First-principles data

wurtzite AlN (P63mc), Li substituting for Al, 1 in 36 by vdW-DF-cx → total spin moment per cell 2 μB, highest spin moment of any atom 0.462 μB
rock-salt tin monotelluride, vanadium replacing Sn, 1 out of 16 by vdW-DF2 → total spin moment per cell 3.001 μB, highest spin moment of any atom 2.493 μB
Rb2CrH5 (P4/mmm), Co substituting for Cr, 1 in 4 by GGA-PBEsol (remark: not the ground state) → total spin moment per cell 9 μB, highest spin moment of any atom 2.281 μB
gadolinium orthoniobate (No. 15), Re replacing Nb (Re_Nb), 1 out of 4 by GGA-PBEsol → total spin moment per cell 30 μB, highest spin moment of any atom 6.893 μB
MgVO₃ (No. 63), Fe replacing vanadium (Fe_V), 1 out of 8 by r²SCAN → total spin moment per cell 11 μB, highest spin moment of any atom 3.695 μB
24R-carborundum (No. 160), Be replacing Si (Be_Si) (site 4 of 8), x_Be = 12.5% by GGA-PBEsol (remark: doubtful) → total spin moment per cell 0.395 μB, highest spin moment of any atom 0.159 μB
CsAgBr2Cl (I4/mmm), neutral Cl vacancy, 30-atom cell by GGA-PBEsol (remark: doubtful: the moment doesn't fit the electron count, so bands are partly filled on this k-mesh) → total spin moment per cell 0.885 μB, highest spin moment of any atom 0.063 μB
SrCaNI (No. 187), neutral Sr-site vacancy (V_Sr), 32-site supercell by vdW-DF-cx → total spin moment per cell 2 μB, highest spin moment of any atom 0.577 μB
Ba₄SeTe₃ (No. 65), Sb replacing Se (Sb_Se), 1 out of 4 by r²SCAN → total spin moment per cell 1 μB
Cs₃GeF₇ (No. 127), neutral Cs interstitial (Csᵢ), 44-site supercell by r²SCAN → total spin moment per cell 1 μB, highest spin moment of any atom 0.213 μB
KSn₂I₅ (No. 69), Al replacing Sn (Al_Sn), 1 out of 8 by mTASK → total spin moment per cell 1 μB, highest spin moment of any atom 0.286 μB
rhombohedral LN (No. 161), neutral F interstitial (Fᵢ), 40-site supercell by r²SCAN → total spin moment per cell 1 μB, highest spin moment of any atom 0.457 μB